Calculated properties

With PBEsol ΔSCF on r2SCAN+rVV10 geometries, we obtain for an F atom (bonded to Zr) of intact adsorbed ZrF4 on hydroxylated α-Al2O3(0001), with 15.3 bridging OH per nm² (coverage 0.73 per nm²) (remark: not checked against measurements) a F 1s binding energy shift relative to F bonded to Zr in gas-phase ZrF$_{4}$ of -4.72 eV. With HSE06 ΔSCF on r2SCAN+rVV10 geometries, we obtain for an F atom (in FXe; bonded to Xe; accepting an H bond from O) of reacted XeF2 (split into FXe (on O) and F (on Si)) on dehydrated a-SiO$_{2}$ (strained, exposed Si sites, 1.4 free OH nm⁻²) (θ = 0.69 nm⁻²) (remark: not checked against measurements; one small patch, and a learned potential made the glass; the surface is metastable, as it has a lower form; other products may be lower) a F 1s binding energy shift relative to F bonded to Xe in gas-phase XeF$_{2}$ of -1.11 eV.